crystal	space group	case	theory	mean atomic volume [Å^3/atom]
niobium silicide Nb₃Si₂	P4/mbm, no. 127	at 15 GPa	r2SCAN	14.9
Al₆AsN₅	P31m, no. 157	-	LAK	12.0